We ran r2SCAN with half a core hole on an O atom (neighbours Ga at 1.89 Å (which has 4 O), In at 2.10 Å (5 O), In at 2.11 Å (6 O)) in amorphous InGaZnO4 of low density (5.53 g/cm³) (defect-free, quenched sample 2, 1 eV broadening, energy scale calibrated to ZnO's measured peak) (remark: not checked against measurements; a learned potential made the glass) and found that its O K-edge XANES peak height (absolute cross section, peak 1 of 4) is 0.84 Mb, its O K-edge XANES peak height (absolute cross section, 2nd of 4 peaks) is 1.08 Mb, its photoabsorption cross-section σ at the 3rd of 4 O K-edge peaks is 0.98 Mb and its oxygen K-edge X-ray absorption cross section at peak 4 of 4 is 0.41 Mb.